Task: estimate the GGA-PBEsol result for the band of the antisymmetric N-H stretch of weakly hydrogen-bonded NH2 bonded to Si (9 modes per cell) on NH2/NH-terminated β-Si3N4(0001) (6.0 NH2 nm⁻², 6.0 NH nm⁻²) (cell area 1.5 nm²) (remark: such values missed their lab check in r2SCAN+rVV10).
Answer: intensity-weighted ⟨ν̃_harm⟩ 3509 cm-1

Q: What does r²SCAN give for N on O's site in monoclinic HfO2 [P21/c] (charge +4, at a 3-fold site of O, C1 symmetry, local vibrational mode: the 2nd highest of 2, an asymmetric O-N-O stretch) (remark: its lab check passed, but had no case like this)?
A: The harmonic vibrational frequency is 929 cm-1 and the harmonic vibrational frequency with the defect's ¹⁴N replaced by ¹⁵N is 910 cm-1.

Q: What does r²SCAN+rVV10 give for the band of the umbrella of SiH3 bonded to Si (one mode per cell) at the reacting site before the step SiH3* → SiH* + H2(g) (at two bonded surface atoms (Si-SiH3 and Si-H)) on otherwise H-saturated Si(110) surface (cell area 1.3 nm²)?
A: The harmonic frequency is 868 cm-1 and the ω_harm (D in place of H) is 642 cm-1.

Task: estimate the r²SCAN+rVV10 result for the band of the bend of OH bonded to Si (the lower in wavenumber of 2 such; one mode per cell) at the reacting site after the step O-H* + SiMe3(NMe2) → O-SiMe2(NMe2)* + CH4 on a-SiO2 with 4.1 surface OH sites per nm² (cell area 1.5 nm²) (remark: such values missed their lab check in r2SCAN+rVV10; one small patch, and a learned potential made the glass; noisy force constants; the product may have lower forms).
Answer: harmonic frequency 1066 cm-1

Task: estimate the RPBE at r²SCAN's lattice result for Si on Hf's site in HfZrO4 [Pc] (polar orthorhombic phase, Hf and Zr in alternate (001) planes, charge 0, C1 symmetry, local vibrational mode: the highest of 3) (remark: its lab check passed, but had no case like this; the structure may be metastable in r2SCAN).
Answer: harmonic vibrational frequency 968 cm-1

Q: What does PBEsol at r²SCAN's lattice give for B on Si's site next to a vacancy of C in 4H-SiC [P63mc] (4H polytype, charge -1, C1 symmetry, local vibrational mode: the highest of 2, mostly of atoms other than the defect's B, in a phonon gap) (remark: its lab check passed, but had no case like this)?
A: The harmonic vibrational frequency is 699 cm-1.

Q: What does ωB97X-D3(BJ) give for gaseous TaCl2Br (name: bromodichlorotantalum) (remark: a ground state's spin is unsure)?
A: The harmonic vibrational wavenumber (mode 1 of 6, in increasing order) is 45 cm-1, the harmonic vibrational wavenumber (mode 2 of 6, in increasing order) is 63 cm-1, the harmonic vibrational wavenumber (mode 3 of 6, in increasing order) is 88 cm-1, the harmonic vibrational wavenumber (mode 4 of 6, in increasing order) is 276 cm-1, the harmonic vibrational wavenumber (mode 5 of 6, in increasing order) is 396 cm-1 and the harmonic vibrational wavenumber (mode 6 of 6, in increasing order) is 402 cm-1.